Calculated properties

[DFT (PBEsol)] Ba2TiPbO6 in Amm2, -1.5% uniaxial strain along [100]: calculated energy gap = 0.98 eV